Within r2SCAN, the (11$\bar{2}$0) surface of Ga$_4$NP$_2$Sb (P3m1, no. 156) (7.6 Å thick) is found to have a mean distance to the closest neighbouring atom of 2.198 Å, a separation of the film's two opposite outermost atomic planes of 7.260 Å and a shortest interatomic distance of 1.840 Å.
Within r2SCAN, the (100) surface of ZrZn$_2$Sb (I$\bar{4}$m2, no. 119) (7.9 Å thick) is found to have a mean distance to the closest neighbouring atom of 2.827 Å, a separation of the film's two opposite outermost atomic planes of 6.288 Å and a shortest interatomic distance of 2.803 Å.
Within r2SCAN, the (010) surface of Cd$_2$HgO$_3$ (Imm2, no. 44) (10.8 Å thick) is found to have a mean distance to the closest neighbouring atom of 2.154 Å, a separation of the film's two opposite outermost atomic planes of 9.231 Å and a shortest interatomic distance of 2.083 Å.
Within PBEsol, a (11$\bar{2}$0) slab of BaLaAu$_4$ (approximately 7 Å thick, indexed in the ordered unit cell, with Cu on the outermost Au sites) is found to have a mean distance to the closest neighbouring atom of 2.753 Å, a vertical distance between the top and bottom atoms of 4.476 Å and a nearest-neighbour distance from a substitution site to the rest of the slab of 2.678 Å.
The (001) surface of MnCo8 (I4/mmm) (3.5 Å film) was studied in r2SCAN, where its mean distance to the closest neighbouring atom equals 2.416 Å, its separation of the film's two opposite outermost atomic planes equals 2.443 Å and its shortest interatomic distance equals 2.380 Å.
The (0001) surface of Ba$_6$Sr$_8$Ca (R$\bar{3}$, no. 148) (8.5 Å thick) was studied in r2SCAN, where its mean distance to the closest neighbouring atom equals 4.097 Å, its separation of the film's two opposite outermost atomic planes equals 6.812 Å and its shortest interatomic distance equals 4.033 Å.
A (100) slab of CaZn$_2$GaAl (~10 Å slab cut parallel to {100} of the tetragonal parent structure, with Sn occupying the outermost Al sites) was studied in PBEsol, where its mean distance to the closest neighbouring atom equals 2.638 Å, its vertical distance between the top and bottom atoms equals 8.788 Å and its nearest-neighbour distance from a substitution site to the rest of the slab equals 2.698 Å.
Within r2SCAN, the (110) surface of Mg$_3$HfAu$_4$ (P4/mmm, no. 123) (9.1 Å thick) is found to have a mean distance to the closest neighbouring atom of 2.806 Å, a separation of the film's two opposite outermost atomic planes of 7.093 Å and a shortest interatomic distance of 2.744 Å.
The (10-10) surface of Y2ZrIr3 (P63/mmc) (4.9 Å film) was studied in r2SCAN, where its mean distance to the closest neighbouring atom equals 2.721 Å, its separation of the film's two opposite outermost atomic planes equals 3.450 Å and its shortest interatomic distance equals 2.485 Å.
The (110) surface of ScPt$_2$Si (Cmcm, no. 63) (10.3 Å thick) was studied in r2SCAN, where its mean distance to the closest neighbouring atom equals 2.514 Å, its separation of the film's two opposite outermost atomic planes equals 9.017 Å and its shortest interatomic distance equals 2.353 Å.
The (100) surface of Pd$_2$Au$_2$Bi (P4/mbm, no. 127) (10.8 Å thick) was studied in r2SCAN, where its mean distance to the closest neighbouring atom equals 2.729 Å, its separation of the film's two opposite outermost atomic planes equals 9.001 Å and its shortest interatomic distance equals 2.714 Å.
The (110) surface of Hf$_2$TaMoSi$_2$ (Pmc2$_1$, no. 26) (9.7 Å thick) was studied in r2SCAN, where its mean distance to the closest neighbouring atom equals 2.593 Å, its separation of the film's two opposite outermost atomic planes equals 8.764 Å and its shortest interatomic distance equals 2.509 Å.
The (001) surface of Tl$_2$HgSiTe$_4$ (I$\bar{4}$2m, no. 121) (7.0 Å thick) was studied in PBEsol, where its mean distance to the closest neighbouring atom equals 2.771 Å, its separation of the film's two opposite outermost atomic planes equals 5.845 Å and its shortest interatomic distance equals 2.498 Å.
Within HSE06, the (100) surface of NaMg$_2$AlSe$_4$ (I$\bar{4}$2m, no. 121) (15.7 Å thick) is found to have a mean distance to the closest neighbouring atom of 2.480 Å, a separation of the film's two opposite outermost atomic planes of 15.44 Å and a shortest interatomic distance of 2.329 Å.
The (001) surface of Ca2ScO3 (Immm) (4.9 Å film) was studied in r2SCAN, where its mean distance to the closest neighbouring atom equals 2.235 Å, its separation of the film's two opposite outermost atomic planes equals 3.499 Å and its shortest interatomic distance equals 2.115 Å.
The (010) surface of Fe$_2$CoNi$_3$ (Cmmm, no. 65) (10.4 Å thick) was studied in r2SCAN, where its mean distance to the closest neighbouring atom equals 2.440 Å, its separation of the film's two opposite outermost atomic planes equals 8.700 Å and its shortest interatomic distance equals 2.421 Å.
Within HSE06, the (001) surface of LiScSi$_2$O$_6$ (C2/c, no. 15) (7.5 Å thick) is found to have a mean distance to the closest neighbouring atom of 1.670 Å, a separation of the film's two opposite outermost atomic planes of 7.415 Å and a shortest interatomic distance of 1.550 Å.
The (001) surface of VCoAs (Pnma) (13.7 Å film) was studied in PBEsol (remark: doubtful), where its mean distance to the closest neighbouring atom equals 2.341 Å, its separation of the film's two opposite outermost atomic planes equals 12.52 Å and its shortest interatomic distance equals 2.246 Å.
The (010) surface of Ba$_2$Ag (Pnma, no. 62) (7.1 Å thick) was studied in r2SCAN, where its mean distance to the closest neighbouring atom equals 3.225 Å, its separation of the film's two opposite outermost atomic planes equals 5.022 Å and its shortest interatomic distance equals 2.893 Å.
Within PBEsol, the (10-10) surface of Ti2Cu3Si (P63/mmc) (12.6 Å film) is found to have a mean distance to the closest neighbouring atom of 2.491 Å, a separation of the film's two opposite outermost atomic planes of 11.26 Å and a shortest interatomic distance of 2.334 Å.
Within PBEsol, a (10-11) film of VSn (about 8 Å thick, with Ge for the outermost Sn) is found to have a mean distance to the closest neighbouring atom of 2.535 Å, a vertical distance between the top and bottom atoms of 6.538 Å and a nearest-neighbour distance from a substitution site to the rest of the slab of 2.457 Å.
Within r2SCAN, the (100) surface of RuRh2Pt (I4/mmm) (5.7 Å film) is found to have a mean distance to the closest neighbouring atom of 2.635 Å, a separation of the film's two opposite outermost atomic planes of 3.706 Å and a shortest interatomic distance of 2.621 Å.
The (110) surface of Sc$_4$RhPd$_3$ (P4/mmm, no. 123) (6.8 Å thick) was studied in r2SCAN, where its mean distance to the closest neighbouring atom equals 2.742 Å, its separation of the film's two opposite outermost atomic planes equals 4.654 Å and its shortest interatomic distance equals 2.620 Å.
Within HSE06, the (100) surface of LuVO$_3$ (Pnma, no. 62) (5.5 Å thick) is found to have a mean distance to the closest neighbouring atom of 1.964 Å, a separation of the film's two opposite outermost atomic planes of 4.557 Å and a shortest interatomic distance of 1.875 Å.